Simulation summary

Within r²SCAN, BaZn₂Al (11-20) (space group R3m, #160) (film 8.7 angstroms in thickness) is found to have an average distance from each atom to its closest neighbor of 2.768 Å, a slab thickness between the outermost nuclei of 7.512 Å and a minimum nearest-neighbour distance of 2.513 Å.
CaZn (11-20) (space group R-3m, #166) (film 8.7 angstroms in thickness) was studied in r²SCAN, where its average distance from each atom to its closest neighbor equals 2.769 Å, its slab thickness between the outermost nuclei equals 6.461 Å and its minimum nearest-neighbour distance equals 2.455 Å.
Within r²SCAN, MgLaNi₂Si₂ (11-20) (space group P-3m1, #164) (film 8.2 angstroms in thickness) is found to have an average distance from each atom to its closest neighbor of 2.465 Å, a slab thickness between the outermost nuclei of 6.529 Å and a minimum nearest-neighbour distance of 2.243 Å.
NpAsS (1 0 0) (space group P4/nmm, #129) (film 7.6 angstroms in thickness) was studied in PBEsol, where its average distance from each atom to its closest neighbor equals 2.623 Å, its slab thickness between the outermost nuclei equals 5.813 Å and its minimum nearest-neighbour distance equals 2.599 Å.
Ti₅Mo (1 1 0) (space group P-1, #2) (film 5.3 angstroms in thickness) was studied in r²SCAN, where its average distance from each atom to its closest neighbor equals 2.556 Å, its slab thickness between the outermost nuclei equals 4.043 Å and its minimum nearest-neighbour distance equals 2.411 Å.
Within r2SCAN+D3(BJ), an ultrathin sheet of Cu₂Sb₂S₅ (space group C2/m, #12) (thickness 1 layer) is found to have an average distance from each atom to its closest neighbor of 2.292 Å, a thickness between the outermost atoms of 5.662 Å, an a-axis lattice constant of 3.795 Å and a b-axis lattice constant of 6.129 Å.
Within HSE06, Al₂BAs₃ (0 1 0) (space group Imm2, #44) (film 5.7 angstroms in thickness) is found to have an average distance from each atom to its closest neighbor of 2.243 Å, a slab thickness between the outermost nuclei of 3.895 Å and a minimum nearest-neighbour distance of 2.154 Å.
The (001) surface of orthorhombic CaTiO3 (space group Pnma) (10.7 Å film) was studied in r²SCAN, where its average distance from each atom to its closest neighbor equals 1.959 Å, its slab thickness between the outermost nuclei equals 9.933 Å and its minimum nearest-neighbour distance equals 1.765 Å.